DFT-PBEsol run on Ta3Ir2PdGaAlIn [Pm, monoclinic] finished: energy of formation = -0.5 eV per atom
DFT (r2SCAN) run on Ta3NbO6 [P-1] finished: energy of formation = -2.6 eV per atom
PET-OMat-S (machine-learned potential) run on Ca6SeTe4S [C2/m] finished: energy of formation = -1.8 eV per atom
DFT (LDA) run on Y4Ni3PdSi2 [Cm] (remark: doubtful: it includes the strain energy of another functional's geometry) finished: energy of formation = -0.8 eV per atom
DFT (r2SCAN) run on Hf3ZrBi2P2 [P3m1, trigonal] finished: energy of formation = -1.0 eV per atom
hybrid DFT (HSE06) run on LaRhNiAl2 [P4/nmm, tetragonal] (remark: doubtful: it includes the strain energy of another functional's geometry) finished: energy of formation = -0.8 eV per atom
optB88-vdW run on TaMoRhCo [Fmmm] finished: energy of formation = -0.2 eV per atom
DFT-PBEsol run on LiZn7Ag6 [Amm2, orthorhombic] (remark: doubtful: it relaxed to a cell whose proportions differ from the given one's by over 8%) finished: energy of formation = -0.1 eV per atom
SevenNet-l3i5 (machine-learned potential) run on AuZnGe [F-43m] finished: energy of formation = -0.1 eV per atom
PET-MAD-S 1.6 (machine-learned potential) run on NbW2Mo4 [Fmmm] finished: energy of formation = 0.0 eV per atom
SCAN+rVV10 run on Cu3Au-type NbIr3 (remark: doubtful: it includes the strain energy of another functional's geometry) finished: energy of formation = -0.7 eV per atom
r2SCAN+SOC run on Ta3Nb4C2N5 [P3m1] finished: energy of formation = -1.1 eV per atom
PET-OMat-S (machine-learned potential) run on PtIn2 [I4/mcm, tetragonal] finished: energy of formation = -0.4 eV per atom
mBEEF run on CrRh3 [P6_3/mmc, hexagonal] (remark: doubtful: it includes the strain energy of another functional's geometry) finished: energy of formation = -0.1 eV per atom
DFT-PBEsol run on Rb4Na2BiAs [C2/m, monoclinic] finished: energy of formation = -0.3 eV per atom
hybrid DFT (HSE06) run on Fe7Co [I4/mmm, tetragonal] (remark: doubtful: it includes the strain energy of another functional's geometry) finished: energy of formation = -0.1 eV per atom
PET-OMat-S (machine-learned potential) run on TiSn3S2Se6 [Cm, monoclinic], atomically thin sheet, layer number N = 1 (remark: doubtful: it includes the strain energy of another functional's geometry) finished: energy of formation = -0.5 eV per atom
DFT (r2SCAN) run on SrAuBi2 [P4/nmm] finished: energy of formation = -0.5 eV per atom
DFT (LDA) run on ordered WS1.4Se0.6 [Cm, monoclinic], atomically thin sheet, layer number N = 1 (remark: doubtful: it includes the strain energy of another functional's geometry) finished: energy of formation = -0.9 eV per atom
r2SCAN+rVV10 run on HfNbCoSi2 [C2/m] (remark: doubtful: it includes the strain energy of another functional's geometry) finished: energy of formation = -0.8 eV per atom
DFT (r2SCAN) run on La2Cu6Al [P-3m1, trigonal] finished: energy of formation = -0.2 eV per atom
MACE-MPA-0 (machine-learned potential) run on Hf2VMo3Si3 [Amm2, orthorhombic] finished: energy of formation = -0.6 eV per atom
DFT (r2SCAN) run on Ba2ZnAsSb [P2_1/m, monoclinic] finished: energy of formation = -1.1 eV per atom
hybrid DFT (HSE06) run on Ba2SrLaRuZnO8 [Amm2, orthorhombic] finished: energy of formation = -2.4 eV per atom
PET-OMAD-S (machine-learned potential) run on KRb3AuBr2Cl [Pm, monoclinic] finished: energy of formation = -1.4 eV per atom
PET-OMat-S (machine-learned potential) run on Ti4FeRh [P4/mmm, tetragonal] finished: energy of formation = -0.4 eV per atom
hybrid DFT (HSE06) run on palmierite-type Ba3Nb2O8 finished: energy of formation = -3.1 eV per atom
hybrid DFT (HSE06) run on ordered Zr5Mo0.5W0.5 [P-1, triclinic] finished: energy of formation = 0.1 eV per atom
DFT-PBEsol run on InSbTe4 [C2/m, monoclinic] finished: energy of formation = -0.1 eV per atom
vdW-DF-cx run on ordered Ta1.5Nb0.5Mo [P4/mmm, tetragonal] (remark: doubtful: it includes the strain energy of another functional's geometry) finished: energy of formation = -0.1 eV per atom
r2SCAN+D3(BJ)-ATM run on Al2Ga4P5As [P1] finished: energy of formation = -0.6 eV per atom
DFT-PBEsol run on beta-MgMoO4 [C2/m] finished: energy of formation = -2.3 eV per atom [measured: formation enthalpy = -329.9 kcal/mol, or -2.384 eV/atom (298 K)]